| Compound | System | Functional | Remark | Final-state (screening) part of the Zn 2p3/2 shift (relative to the substrate's own line) [eV] |
|---|---|---|---|---|
| hydroxylated wz-ZnO(0001) (5.6 μ-OH nm⁻²) | surface Zn atom (bonded to 4 O; 1.3 Å below the adsorbate-free surface's top heavy atom; one of 3 alike) beside intact adsorbed Hf(NMe2)4, areal coverage of 0.92 per square nanometer | r2SCAN ΔSCF on r2SCAN+rVV10 geometries | its lab check passed, but had no case like this; the slab has an unscreened polarization field; a bond of the surface opens; less sure, as electrons probably drifted into a level that the hole pulls down | 0.18 |